Simulation summary

1. YSc7N8 (space group P2/m, no. 10): PET-OMat-S (machine-learned potential) Hill-averaged shear modulus GH 143.3 GPa, VRH Young's modulus 342.4 GPa
2. ScAl5N6 (space group R3): SevenNet-l3i5+D3(BJ) (machine-learned potential) Hill-averaged shear modulus GH 92.78 GPa, VRH Young's modulus 238.3 GPa, C11 330.6 GPa, C12 150.8 GPa, C13 118.9 GPa, C33 245.8 GPa